Computed values

| crystal | symmetry | system | theory | remark | binding energy (positive for attraction) [eV] |
|---|---|---|---|---|---|
| Nb | Im-3m | Ta-O pair (Ta on Nb's site and interstitial O), 108-site supercell, 2.04 Å apart, sharing 4 host neighbours, O beside 5 Nb | r²SCAN | not checked against measurements | -0.030 |